Sb4Se3S3 in #11, (001) surface, Se-terminated, with Sb and S beneath, from the bulk band edges
functional: r²SCAN+rVV10
electron affinity: 4.2 eV

Na4Pt3TiO8 in #12, Pt monovacancy (VPt), Wyckoff site 4e at 0.25, 0.25, 0, growth conditions giving the lowest defect formation energy
functional: r²SCAN with HSE06 band edges
remark: further charges may be stable
formation energy with Fermi level in mid gap: 0.23 eV